Computed values

Compound	Symmetry	Method	Remark	Top optical phonon [cm-1]
Ag1 Ca2 Ga5	Cmcm	DFT (PBEsol)	without LO-TO splitting	246
Ge1 Mn1 Pt1	P6̄m2	MACE-MPA-0 (machine-learned potential)	without LO-TO splitting	226
Mo2 Ta3 W1	P4/mmm	SevenNet-0 (machine-learned potential)	without LO-TO splitting	157
Pd1 Pt1 Zr6	I4/mmm	DFT (PBEsol)	without LO-TO splitting	218
As1 Ir1 Te1	Pmn2₁	DFT (PBEsol)	without LO-TO splitting	271
La4N2O3	C2/m	DFT (PBEsol)	without LO-TO splitting	569
Ta6NbCo6	R-3m	DFT (PBEsol)	without LO-TO splitting	321
CaLa2Zn	Immm	DFT (PBEsol)	without LO-TO splitting	155
Ag1 Ga1 Sc1	P6₃/mmc	PET-MAD-S 1.6 (machine-learned potential)	without LO-TO splitting	254
Cl6 Hg1 Pd1 Tl2	C2/m	DFT (PBEsol)	without LO-TO splitting	350
As1 Hg1 Sb1 Sr2	Cmc2₁	DFT (PBEsol)	without LO-TO splitting	165
Sc3Sb2S	P-3m1	SevenNet-l3i5 (machine-learned potential)	without LO-TO splitting	288
Ge1 Se3 Sn2	P3m1	DFT (PBEsol)	without LO-TO splitting	171
Fe1 Ir2	C2/m	MACE-MPA-0 (machine-learned potential)	not the ground state; without LO-TO splitting	220
ScVO3	R-3	DFT (PBEsol)	without LO-TO splitting	629
Ag1 Mg2 Sr1	Cmcm	PET-OMAD-S (machine-learned potential)	without LO-TO splitting	222
Mo1 Ni8	I4/mmm	MACE-MPA-0 (machine-learned potential)	without LO-TO splitting	246
Ta4W5	P-3m1	PET-OMAD-S (machine-learned potential)	without LO-TO splitting	195
As4 Ga4 In1 N1	R3m	PET-MAD-S 1.6 (machine-learned potential)	without LO-TO splitting	576
La2IrPd	Amm2	PET-MAD-S 1.6 (machine-learned potential)	without LO-TO splitting	129
VMoP2	P-3m1	PET-MAD-S 1.6 (machine-learned potential)	without LO-TO splitting	439
Ti3Cu4Al2	P-3m1	DFT (PBEsol)	without LO-TO splitting	317
Al2 Cu1 I1 Se3	Cm	DFT (PBEsol)	without LO-TO splitting	381
Mo1 Rh3 Zn2	P4/mmm	DFT (PBEsol)	without LO-TO splitting	252